First-principles data

compound & case & method & remark & surface work function prior to functionalisation [eV] \\
\hline
unmodified iridium (111) & ordered monolayer of the thiol C11H24S (R-SH → RS* + ½ H2, R = undecyl), 4.49 molecules/nm², 2 per cell & optB88-vdW on rev-vdW-DF2 geometries & not checked against measurements; noisy by about 0.05 eV & 5.77 \\